Computed values

AgMg2GaTe4 in I-4 / DFT (r2SCAN) / electronic contribution to the dielectric constant from r2SCAN: 6.71
Cu2CdSiSe2S2 in C2, monoclinic / DFT (r2SCAN) / electronic contribution to the dielectric constant from r2SCAN: 7.55
AgCuZnSiTe4 in I-4 / DFT (r2SCAN) / electronic contribution to the dielectric constant from r2SCAN: 10.80
ZnAl2GeN4 in Pmn21, orthorhombic / DFT (r2SCAN) / electronic contribution to the dielectric constant from r2SCAN: 4.79
Ra2Sc2O5 in Pbam, orthorhombic / DFT (r2SCAN) / electronic contribution to the dielectric constant from r2SCAN: 4.14
half-Heusler ZrPtSn / DFT (r2SCAN) / electronic contribution to the dielectric constant from r2SCAN: 15.26
zincblende MgTe / DFT (r2SCAN) / electronic contribution to the dielectric constant from r2SCAN: 4.96
AgZnGaS3 in Cm, monoclinic / DFT (r2SCAN) / electronic contribution to the dielectric constant from r2SCAN: 6.05
AlNbO4 in P2/c, monoclinic / DFT (r2SCAN) / electronic contribution to the dielectric constant from r2SCAN: 4.63
Cd(OH)Cl in P63mc, hexagonal / DFT (r2SCAN) / electronic contribution to the dielectric constant from r2SCAN: 3.38
Li2Ga7 in R3m, rhombohedral / DFT (r2SCAN) / electronic contribution to the dielectric constant from r2SCAN: 25.95
La3InSe6 in Cmc21, orthorhombic / DFT (r2SCAN) / electronic contribution to the dielectric constant from r2SCAN: 6.69
ZnSnN2 in P3m1 / DFT (r2SCAN) / electronic contribution to the dielectric constant from r2SCAN: 7.56
CdBeSe2 in I-42d, tetragonal / DFT (r2SCAN) / electronic contribution to the dielectric constant from r2SCAN: 6.15
Mg2Ge3O8 in P63mc, hexagonal / DFT (r2SCAN) / electronic contribution to the dielectric constant from r2SCAN: 3.35
Zn2TeS in R3m / DFT (r2SCAN) / electronic contribution to the dielectric constant from r2SCAN: 6.78
wurtz-kesterite Li2ZnSnS4 / DFT (r2SCAN) / electronic contribution to the dielectric constant from r2SCAN: 4.68
SrZn2O3 in Immm / DFT (r2SCAN) / electronic contribution to the dielectric constant from r2SCAN: 4.14
Ba3Lu2In2O9 in R32 / DFT (r2SCAN) / electronic contribution to the dielectric constant from r2SCAN: 4.20
Cu2Ga2SeS3 in C2 / DFT (r2SCAN) / electronic contribution to the dielectric constant from r2SCAN: 7.87
Ca4Bi2O9 in P-3c1 / DFT (r2SCAN) / electronic contribution to the dielectric constant from r2SCAN: 4.05
cubic K2LiAlF6 in Fm-3m / DFT (r2SCAN) / electronic contribution to the dielectric constant from r2SCAN: 2.03
NaCaBe2(BO3)2F in Cc, monoclinic / DFT (r2SCAN) / electronic contribution to the dielectric constant from r2SCAN: 2.55
BaTeO3 in P21/m / DFT (r2SCAN) / electronic contribution to the dielectric constant from r2SCAN: 3.72